Compound & Space group & Functional & Reflectivity at 450 nm [%] & Reflectivity at 550 nm [%] & Reflectivity at 633 nm [%] & Reflectivity at 650 nm [%] \\
\hline
YRh2Au & P4/mmm & r²SCAN & 52 & 47 & 49 & 49 \\